Calculated properties

According to scalar-relativistic r²SCAN, an isolated pair of neutral Na and Cd atoms (lowest electronic state found, classical scattering by the repulsive part of the potential, by centre-of-mass energy) (remark: not checked against measurements) has a momentum-transfer cross section at 100 eV of 3.59 Å², a momentum-transfer cross section at 300 eV of 2.11 Å², a momentum-transfer cross section at 1000 eV of 1.03 Å² and a momentum-transfer cross section at 3000 eV of 0.489 Å².

At the scalar-relativistic ωB97M-V level, a two-atom system of uncharged Mn and Cs in free space (lowest electronic state found, classical scattering by the repulsive part of the potential, by centre-of-mass energy) (remark: not checked against measurements) shows a momentum-transfer cross section at 100 eV of 4.54 Å², a momentum-transfer cross section at 300 eV of 2.81 Å², a momentum-transfer cross section at 1000 eV of 1.51 Å² and a momentum-transfer cross section at 3000 eV of 0.792 Å².

At the scalar-relativistic MP2 level, a two-atom system of uncharged Be and Tl in free space (lowest electronic state found, classical scattering by the repulsive part of the potential, by centre-of-mass energy) (remark: not checked against measurements) shows a momentum-transfer cross section at 100 eV of 2.69 Å², a momentum-transfer cross section at 300 eV of 1.51 Å² and a momentum-transfer cross section at 1000 eV of 0.687 Å².

According to scalar-relativistic r²SCAN, a two-atom system of uncharged Tc and Cs in free space (lowest electronic state found, classical scattering by the repulsive part of the potential, by centre-of-mass energy) (remark: not checked against measurements) has a momentum-transfer cross section at 100 eV of 5.51 Å², a momentum-transfer cross section at 300 eV of 3.55 Å², a momentum-transfer cross section at 1000 eV of 1.97 Å² and a momentum-transfer cross section at 3000 eV of 1.07 Å².